Calculated properties

Formula & Space group & System & Theory & Remark & Result \\
\hline
α-aluminum oxide & - & nickel at an interstitial site ($\mathrm{Ni_{i}}$), net spin 0 μB at charge 0 and 1 μB at charge -1 & HSE06 & one charge is never the lowest (negative U) & configuration-coordinate difference ΔQ between the q = 0 and q = -1 equilibrium geometries 3.27 amu^½ Å; max. atomic displacement, 0/-1 0.50 angstrom \\
near-interface N_C at a C dangling-bond site (Si_3 back-bonds) in the Al$_2$O$_3$ on 4H-SiC(0001) system & - & 1.0 Å into the 4H-SiC from interface 2, the C face, (000-1), of 4H-SiC against Al2O3 & HSE06 & one site in one model; shallow levels aren't counted & energetically favored charge state across the whole 4H-SiC bandgap 0.00 e \\
gaseous Mo(NH2)3 & - & name: triamidomolybdenum & binary-encounter-Bethe (BEB) theory on G0W0 levels//ωB97X-D3(BJ) & not checked against measurements & total EI cross section (10 eV) 0.741 Å²; total EI cross section (12 eV) 2.04 Å²; total EI cross section (15 eV) 4.06 Å²; total EI cross section (20 eV) 7.40 Å²; total EI cross section (30 eV) 11.6 Å²; total EI cross section (50 eV) 14.9 Å² \\
polar orthorhombic (Pca21) ZrO2 with Mg on 6.25% of the cation sites and Ta on 12.5% of the cation sites & - & stress-free, one quasi-random Zr26Ta4Mg2O64 cell, uniform polarization reversal with the polar and spacer layers swapping roles & HSE06 on r2SCAN+rVV10 geometries & not checked against measurements; the band's highest image may be no saddle; may be too low, as this method's own top may lie elsewhere; another path to the same state is lower & polarization switching barrier 15.0 meV per formula unit \\
neutral complex [Ba(H$_2$SiO$_4$)(H$_2$O)$_8$] in water & - & distorted capped square antiprismatic, singlet, ligand bound by 1 O, protonated at O ×2; ligand, in any protonation state: silicate & ωB97M-V/SMD//B3LYP-D4 with no outer waters & - & Wiberg bond order of the Ba–O bond to the ligand 0.04; largest Ba–O(water) Wiberg bond index 0.04 \\
ZnO (P63mc) with P on 6.25% of the Zn sites (2.6×10²¹ cm⁻³) & - & periodic array of neutral dopants, at the undoped r2SCAN lattice, site symmetry m, no spin-orbit coupling & HSE06 on r2SCAN geometries & not checked against measurements & cell volume times rms matrix element of the dopant potential between conduction states separated by 0.60 Å⁻¹ and lying 1.05 eV from the band edge 200 eV Å³ \\
bare monoclinic-phase ZrO$_2$ ($\bar{1}$11) substrate & - & surface Zr atom (bonded to 6 O and H; 0.9 Å below the adsorbate-free surface's top heavy atom) beside intact adsorbed SiH2Cl2, coverage 0.75 per nm² & PBEsol ΔSCF on r2SCAN+rVV10 geometries & its lab check passed, but had no case like this; its calibration, in a metal, may not carry over; at best metastable, as a reacted form is lower; less sure for a transition metal in a compound & BE(Zr 3d5/2) relative to E$_{vac}$ of the surface prior to adsorption (single-line experimental calibration) 186.35 eV \\
tetragonal ordered AlSb$_{0.5}$As$_{0.5}$ & P$\bar{4}$m2, No. 115 & rhenium substitutional on aluminum ($\mathrm{Re_{Al}}$), an ordered alloy, with the pure elements as reservoirs & rev-vdW-DF2 with HSE06 band edges & not checked against measurements & defect formation energy at mid-gap 3.90 eV; equilibrium charge state for a mid-gap Fermi level 0.00 e \\
RuCp2 adsorbed on amorphous Ta2O5 with 4.7 OH per nm² & - & coverage 0.79 per nm², intact & RPBE-D3//r2SCAN+rVV10 & not checked against measurements; one small patch, and a learned potential made the glass; the surface is metastable, as it has a lower form & adsorption energy, negative when adsorption is favourable -1.10 eV \\
bixbyite indium(III) oxide & - & oxygen–hydrogen defect pair ($\mathrm{O_{i}}$–$\mathrm{H_{i}}$), net spin 0 μB at charge +1 and 1 μB at charge 0, in a metastable form at charge +1 & DD-r2SCAN & a lower electronic state was found; one charge is never the lowest (negative U); one vibration describes it poorly; the host also self-traps holes; from an extrapolated curve; such barriers missed their lab check, and real ones can be far lower & nonradiative hole capture barrier in the Marcus approximation, charge state 0 before capture 0.17 eV \\
added Ni atom in a-La$_2$O$_3$ & - & charge 0, mean over cells' lowest sites & r2SCAN & this method missed its lab check; a learned potential made the glass; charge or spin leaves the guest in some cells & nearest-neighbor distance of Ni 1.85 angstrom \\
fluorinated m-HfO$_2$($\bar{1}$11) with 18.3 F/nm² & - & reaction Hf(CH3COO)2* + F* + CH3COOH(g) → Hf(CH3COO)3* + HF(g) at a top Hf atom (originally bonded to 6 F; already out on the surface, 6.3 Å from its lattice site), in a rebuilt form of the surface, 1.31 nm² cell & HSE06-D3(BJ)//r2SCAN+rVV10 & not checked against measurements; includes a rearrangement of the surface; the last uptake includes an O atom's return to its site; the surface has many rebuilt forms, and lower ones may exist; the surface is metastable, as it has a lower form & reaction energy for uptake of the ligand -0.45 eV \\
the gas-phase ligand exchange ReF6 + TiCl4 → ReClF5 + TiCl3F & - & - & transition-state theory with Eckart tunneling on ωB97M-V//ωB97X-D3(BJ) & not checked against measurements; strong spin-orbit coupling is left out & decadic logarithm of the fraction of reactive collisions in the infinite-pressure limit at 100 °C -13.1; decadic logarithm of the fraction of reactive collisions in the infinite-pressure limit at 200 °C -11.5; decadic logarithm of the fraction of reactive collisions in the infinite-pressure limit at 300 °C -10.5; decadic logarithm of the fraction of reactive collisions in the infinite-pressure limit at 400 °C -9.7 \\
Co substituting for Si at the (114)[1-10] symmetric tilt grain boundary in C11b WSi2 & - & substituting for Si 2.6 Å from the boundary plane, one solute atom per 0.82 nm² & r2SCAN & not checked against measurements; may not be fully relaxed & segregation energy relative to a substitutional site in bulk WSi$_2$ (negative = favorable segregation) -0.73 eV \\
Zn cluster with 3 atoms on θ-TaN(0001), the next N sites being fully occupied by NH & - & lowest form found, unreacted with the surface & r2SCAN+rVV10 & this method missed its lab check; the program warned about an electronic state; the slab's magnetism may be an artefact; a cluster changed between flat and heaped in this method; an idealized termination & E$_b$ = [n E$_{adatom}$/slab − E$_{cluster}$/slab − (n − 1) E$_{slab}$]/n 0.21 eV; reaction energy for cluster(N) → cluster(N−1) + isolated adatom, all adsorbed 0.48 eV; ΔE per atom relative to bulk metal 1.28 eV; E$_b$ = (E$_{slab}$ + n E$_{atom}$ − E$_{cluster}$/slab)/n 0.41 eV \\
added Re atom in a-Ta$_{40}$W$_{35}$Si$_{25}$ & - & relaxed from the largest voids, mean over sites & PBEsol on r2SCAN geometries & the same calculation in r2SCAN missed its lab check; a learned potential made the glass; some hops end in hardly any well; other atoms move most in some hops; the glass settled further at some sites; single hops understate the barrier to diffusion & activation energy of the lowest-barrier elementary jump 1.24 eV; saddle-point energy of the lowest-barrier hop relative to bulk Re 2.03 eV \\
interstitial H in the near-interface region of a pseudomorphic In$_{0.5}$Ga$_{0.5}$P/GaAs(001) heterostructure & - & 4.2 Å into the GaAs from interface 1, bonded to 1 As + 1 Ga at charge +1, bonded to 1 Ga at charge -1, Fermi level at the VBM of GaAs, against H2 molecules & HISS & one site in one model; not checked against measurements & E^f (q = +1) 0.64 eV; E^f (q = 0) 2.05 eV \\
non-crystalline InGaZnO$_4$ bearing 6.9 surface OH groups per nm² & - & reaction O-H* + AlEt3 → O-AlEt2* + C2H6 (first ligand exchange), 1.16 nm² cell & HSE06-D3(BJ)//r2SCAN+rVV10 & not checked against measurements; one patch of a glass that a learned potential made & adsorption energy prior to reaction (negative values indicate binding) -2.08 eV; reaction energy from separated reactants to separated products -3.22 eV; reaction energy from isolated reactants to adsorbed products (before desorption) -3.65 eV; energy change on desorption of the product molecule (adsorbed → gas) 0.43 eV \\
hexagonal ruthenium & P6$_3$/mmc, No. 194 & pair of substitutional nickel (replacing ruthenium) and interstitial oxygen atoms, 96-site supercell, 1.79 Å apart, sharing no host neighbours, O beside 3 Ru & PBEsol on rescaled r2SCAN geometries & not checked against measurements & E$_{bind}$ (> 0 attractive, < 0 repulsive) 0.353 eV \\
tetragonal ruthenium(IV) oxide & P4$_2$/mnm, No. 136 & $\mathrm{S_{i}}$ migration & PBEsol on rescaled r2SCAN geometries & not checked against measurements; run without spin, though r2SCAN would give the crystal moments; a lower path may have been missed & E$_m$ (3D diffusion, without ZPE) 1.09 eV; migration energy E$_m$ for three-dimensional diffusion including r2SCAN ZPE 1.02 eV \\
gas-phase ligand exchange between Ti(CH3)Cl3 and AlCl3 to form TiCl4 and Al(CH3)Cl2 & - & - & r2SCAN-D4//ωB97X-D3(BJ) & not checked against measurements & heat of reaction ΔH at 298 K -24.7 kJ mol⁻¹ \\
MgZnO$_2$(Pmc21):Mo_Zn 6.25%, 1.3×10²¹ cm⁻³ & - & ordered alloy, periodic array of neutral dopants, at the undoped r2SCAN lattice, site symmetry 1, no spin-orbit coupling & HSE06 on r2SCAN geometries & not checked against measurements; another form is close in energy, and other methods may prefer it; the conduction band edge is ill-defined & shift of the lowest majority-spin component of the split CBM relative to the undoped CBM -0.804 eV; percentage spectral weight in the lowest-lying majority-spin level of the split conduction band bottom 35 %; energy shift upon doping of the second-lowest majority-spin level of the split conduction band minimum 0.400 eV; SW of the second-lowest conduction-band-edge sublevel, majority spin 57 % \\
alpha-molybdenum ditelluride & - & bromine substitutional on tellurium ($\mathrm{Br_{Te}}$) & HSE06 & this method missed its lab check & ε(+1/0) − E$_v$ 0.77 eV; E$_c$ − ε(+1/0) 0.44 eV; ε(0/-1) − E$_v$ 1.08 eV; E$_c$ − ε(0/-1) 0.12 eV \\
V_As near the interface of coherently strained Al$_{0.25}$Ga$_{0.75}$As on GaAs(001) & - & 0.7 Å into the GaAs from interface 1, at a site bonded to 4 Ga & HSE06 & one site in one model; a metastable level; this method missed its lab check & vertical transition level relative to the valence band maximum of GaAs, q = +1 → 0 1.17 eV; structural relaxation energy after vertical charging, q = +1 to q = 0 0.43 eV; vertical transition level relative to the valence band maximum of GaAs, q = 0 → +1 0.36 eV; structural relaxation energy after vertical charging, q = 0 to q = +1 0.38 eV; configuration-coordinate difference ΔQ between the +1 and 0 charge states 6.3 amu^½ Å \\